Simulation summary

1. ZrAgAl (I4mm): MACE-MPA-0 (machine-learned potential) cell volume per atom 18.3 Å³/atom
2. VCr3Ru4 (Im-3m): DFT (PBEsol) calculated VBM–CBM gap 0.00 eV
3. HfFe4Pd (F-43m), +2.25% shear strain between [110] and [001]: r2SCAN meta-GGA (remark: without LO-TO splitting) highest Γ-point phonon frequency 370 cm⁻¹
4. AgCuZn2 (I4/mmm): DFT (PBEsol) product of resistivity and electron mean free path, averaged over directions 7.480 10⁻¹⁶ Ω m², basal-plane ρλ 7.552 10⁻¹⁶ Ω m², (ρλ)_c 7.340 10⁻¹⁶ Ω m², Poisson's ratio from the Hill-averaged bulk and shear moduli 0.385, polycrystalline longitudinal elastic wave velocity vl 4.258 km/s, transverse wave speed cT in a polycrystalline solid 1.839 km/s
5. CoO (R3m): r2SCAN meta-GGA largest local magnetic moment (spin contribution) 2.376 μ_B; vs experiment: CoO (rock salt, Fm-3m): ordered moment = 3.8 μB (for Co)
6. SrCuO2 (Cmcm): r2SCAN meta-GGA ΔHf -1.80 eV/atom
7. LiBeP (R-3m): r²SCAN+D3(BJ) hole conductivity effective mass (directional harmonic mean) 0.340 m0
8. Hf4GaGeC2 (P-6m2): MS0 (remark: doubtful: it includes the strain energy of another functional's geometry) ΔHf -0.81 eV/atom